Compound, Space group, Case, Theory, Remark, Electron effective mass [m_0]
SnGeSe2, Pm, +1.5% uniaxial strain along [010], rev-vdW-DF2, doubtful, 0.24
CsLiTeBr4Cl2, C2, -, PBEsol, -, 1.47
Nb3VS10, Pm, -, r²SCAN+D3(BJ), doubtful, 0.46
ordered Sn0.25Ge0.25Si0.5O2, P3, -, r²SCAN, -, 0.64
Na2Bi2O2SSe, P4mm, -, r²SCAN+D3(BJ), -, 0.26
ordered Mg0.25Cd0.75Te, R3m, -, mBJ, -, 0.16
C16H4Br4N4, P-1, +2.4% biaxial strain in the (100) plane, vdW-DF2, -, 3.37
LaAlSiO, P63mc, -, r²SCAN, -, 0.31
phenanthrene (C14H10), -, P = 3 GPa, r²SCAN+D3(BJ), doubtful, 2.04
Se2S, P2_1, P = 2 GPa, LDA, -, 0.31
Pb2Cd3S4Se, R3m, -, r²SCAN, -, 0.70
half-Heusler TiNiPb, F-43m, -, PBEsol, -, 0.74